First-principles data

* SnSi2 [Imm2], (010) facet, H-terminated 18.6 Å slab: PBE surface energy relative to the bulk and H2 molecules 0.293 J/m²
* Sc3InGa2N6 [P2/m]: PBE theoretical band gap 1.2 eV